First-principles data

Task: estimate the LDA result for CoNi2Fe3 [C2/m] (remark: doubtful: it includes the strain energy of another functional's geometry).
Answer: E_mix (ref. NiFe and CoFe, both P4/mmm) 12.68 meV/atom